formula & space group & theory & ρ_calc [g/cm³] & ⟨dNN⟩ [Å] & a-axis lattice constant [Å] & c-axis lattice parameter [Å] & average distance from the Pd site to the atoms in its nearest-neighbour shell [Å] & experimental value \\
\hline
dipalladium silicide & P63/mmc & r2SCAN & 9.422 & 2.532 & 4.163 & 5.659 & 2.749 & Pd2Si (hexagonal, large cell, P-62m): density 9.46 g/cm³ \\